a free-standing (110) slab of polar orthorhombic (Pca21) HfO2 with 8 cation layers (polar axis c, with 3 HF taken up on each face per 36 Å² cell) was studied in r2SCAN on r2SCAN+rVV10 geometries (remark: not checked against measurements; sensitive to the arrangement of H), where its magnitude of the difference between its faces' vacuum levels equals 0.00 eV.